formula	system	functional	remark	result
bare Mo(110) slab	surface Mo atom (bonded to H and 10 Mo, and to C of the adsorbate; 0.1 Å above the adsorbate-free surface's top heavy atom; one of 2 alike) beside reacted C2H4 (split into C2H2 (on Mo) and 2 × H (on Mo)), coverage 0.89 per nm²	r2SCAN ΔSCF on r2SCAN+rVV10 geometries	other products may be lower	Mo 3d5/2 binding energy (referenced to the Fermi level, calibrated to one measured line) 227.98 eV; ΔBE(Mo 3d5/2) vs. the substrate peak 0.08 eV; Mo 3d5/2 BE shift from the substrate line (initial-state part only) 0.20 eV; final-state term of ΔE$_B$(Mo 3d5/2) relative to the substrate peak -0.12 eV
bare anatase TiO2(101)	Mo atom (bonded to 2 O and 2 Cl, and to O of the surface) of intact adsorbed MoO2Cl2, coverage 0.86 per nm²	PBEsol ΔSCF on r2SCAN+rVV10 geometries	its lab check passed, but had no case like this; partly dissociated, with a bond stretched by over 18%; its calibration, in a metal, may not carry over; less sure, as electrons probably drifted into a level that the hole pulls down; functionals disagree widely; less sure for a transition metal in a compound	binding energy E$_b$ of the molybdenum 3d5/2 level with respect to the vacuum level of the surface without adsorbates (calibrated to one measured line) 237.45 eV
bare W(110) slab	Mo atom (in ClMoO2; bonded to 2 O and Cl, and to W of the surface) of the adsorbed product of the step MoO2Cl2 → MoO2Cl* + Cl*, coverage 0.88 per nm²	RPBE ΔSCF on r2SCAN+rVV10 geometries	its lab check passed, but had no case like this; its calibration, in a metal, may not carry over; the product may have lower forms; less sure for a transition metal in a compound	Mo 3d5/2 binding energy (referenced to the Fermi level, calibrated to one measured line) 228.45 eV
Ru(0001) surface with a 1/4 ML p(2×2) oxygen adlayer in hcp hollow sites	Mo atom (in ClMoO2; bonded to 2 O and Cl, and to O of the surface) of reacted MoO2Cl2 (split into ClMoO2 (on O and Ru) and Cl (on Ru)), coverage 0.99 per nm²	r2SCAN ΔSCF on r2SCAN+rVV10 geometries	its lab check passed, but had no case like this; its calibration, in a metal, may not carry over; other products may be lower; less sure for a transition metal in a compound	Mo 3d5/2 binding energy (referenced to the Fermi level, calibrated to one measured line) 229.93 eV
clean CoSi$_2$(111) with the surface stacking sequence Si/Co/Si	Mo atom (in C5MoO5; bonded to 5 C, and to 2 Si and Co of the surface) of reacted Mo(CO)6 (split into C5MoO5 (on Co and Si) and CO (on Co)), coverage 0.91 per nm²	RPBE ΔSCF on r2SCAN+rVV10 geometries	its lab check passed, but had no case like this; its calibration, in a metal, may not carry over; other products may be lower; less sure for a transition metal in a compound	Mo 3d5/2 binding energy (referenced to the Fermi level, calibrated to one measured line) 228.08 eV
(10$\bar{1}$0) surface of GaN with one NH$_2$ group bound to each outermost gallium atom and one hydrogen atom to each outermost nitrogen atom	Mo atom (in ClMoO2; bonded to 2 O and Cl, and to 2 N of the surface) of the adsorbed product of the step N-H* + MoO2Cl2 → N-MoO2Cl* + HCl, coverage 1.01 per nm²	r2SCAN ΔSCF on r2SCAN+rVV10 geometries	its lab check passed, but had no case like this; its calibration, in a metal, may not carry over; the product may have lower forms; less sure, as electrons probably drifted into a level that the hole pulls down; functionals disagree widely; less sure for a transition metal in a compound	binding energy E$_b$ of the molybdenum 3d5/2 level with respect to the vacuum level of the surface without adsorbates (calibrated to one measured line) 235.78 eV